Calculated properties

| Crystal | Symmetry | System | Theory | Remark | Result |
|---|---|---|---|---|---|
| Ni6MgP4 | P-6m2, No. 187 | - | GGA-PBEsol | - | V/N 12 Å³ per atom |
| ilmenite-type MgGeO3 | R-3 | Ru substituting for Ge, 1 in 8 | PBEsol+SOC | - | total spin moment per cell 1.977 μ_B; maximum atom-resolved spin moment 1.424 μ_B; maximum absolute local orbital moment 0.034 μ_B |
| Al3GaIn2Sb6 | P3m1, No. 156 | neutral vacancy on the In sublattice (site 2 of 2), 36-atom host supercell | WC | doubtful: the moment doesn't fit the electron count, so bands are partly filled on this k-mesh | total spin moment per cell 0.610 μ_B; maximum atom-resolved spin moment 0.194 μ_B |
| TaIrSi | Pnma | Sc substituting for Ta, 1 in 8 | GGA-PBEsol | - | substitution energy E_sub -0.9 eV |
| double perovskite NiMnBi2O6 | P21/c, No. 14 | neutral vacancy on the Ni sublattice, 40-atom host supercell | PBEsol+DMFT | - | largest local d moment surviving at long times in the paramagnet 2.776 μ_B; maximum equal-time d-shell moment 3.028 μ_B |
| PdPt2Fe3 | - | (101) slab, approximately 10 Å in thickness, {301}-oriented in the parent tetragonal frame, silver in place of the outermost platinum | GGA-PBEsol | - | theoretical bandgap energy 0.0 eV |
| Sn3GeSe4 | Cmc21 | - | evGW0@PBEsol | - | theoretical bandgap energy 1.0 eV |
| CaMgS2 | - | (001) film, about 8 Å thick (on the ordered crystal's own axes), with Mn for the outermost Mg | r2SCAN meta-GGA | - | ionization potential 4.6 eV |
| MgCu2I4 | I-42m | - | GFN1-xTB (tight binding) | - | GH 10.75 GPa; Hill Young's modulus EH 27.31 GPa; second-order elastic constant C11 28.38 GPa; second-order elastic constant C12 16.74 GPa; second-order elastic constant C13 14.63 GPa; second-order elastic constant C33 30.06 GPa |
| ZrTiSn | I4/mmm | (001) surface, 7.8 Å film | HSE06 hybrid DFT | - | WF 3.3 eV |
| Zr4MnRh3 | P4/mmm | (110) surface, 11.4 Å film | r2SCAN meta-GGA | doubtful | N(E) within ~0.2 eV of EF 0.697 states/eV per atom |
| InPd6Sb | P-6m2, No. 187 | - | r2SCAN meta-GGA | - | a 5.677 Å; cell length c 4.601 Å |